The reaction O-MoCl4* + H2O2 → O-MoCl3(OOH)* + HCl (co-reactant's ligand exchange; following O-H* + MoCl5 → O-MoCl4* + HCl; the grafted Mo is bonded to one O of the surface) on OH-terminated α-cristobalite SiO<sub>2</sub>(101), 4.9 single SiOH/nm² (1.63 nm² cell) was studied in RPBE//r2SCAN+rVV10 (remark: r2SCAN+rVV10 missed its lab check on barriers; a lower path may exist; the saddle may be that of another motion), where its E<sub>a</sub> from the adsorbed state equals 0.72 eV and its energy of the transition state above the separated reactants equals 0.50 eV.